Computed values

Q: What does DFT-PBEsol give for Zr incorporated on the Ti sublattice (Zr(Ti)) (site 3 of 3) in hafnium titanium aluminum carbide (HfTi3Al2C2) (P3m1) (1/12 substitution)?
A: The density of states within about 0.4 eV of the Fermi level is 0.392 states/eV per atom.